Computed values

- Sr5Ag (P4/mmm), ε_biax = +1% in the (100) plane: r²SCAN lattice constant c 16.86 Å, mass density 3.195 g/cm^3, nearest-neighbor distance averaged over all atoms 3.761 Å, shortest bond length from Sr to its first coordination sphere 3.446 Å, longest Sr–neighbour distance in the first coordination sphere 4.395 Å, ε_⊥ (normal to the (100) plane) -0.334 %
- Ag2CdGeTe4 (I-42m), -1.5% strain applied along the [100] axis: r²SCAN lattice constant c 12.82 Å, mass density 5.885 g/cm^3, nearest-neighbor distance averaged over all atoms 2.691 Å, shortest bond length from Te to its first coordination sphere 2.625 Å, longest Te–neighbour distance in the first coordination sphere 2.872 Å, average strain perpendicular to the loading direction 0.623 %
- Zn6STe5 (P3m1), -1.5% biaxial strain in the (10-10) plane: HSE lattice constant c 20.64 Å, mass density 5.458 g/cm^3, nearest-neighbor distance averaged over all atoms 2.559 Å, shortest bond length from Zn to its first coordination sphere 2.333 Å, longest Zn–neighbour distance in the first coordination sphere 2.640 Å, ε_⊥ (normal to the (10-10) plane) 1.187 %
- FeSnAl (I4mm): GGA-PBEsol (remark: doubtful) lattice constant c 8.467 Å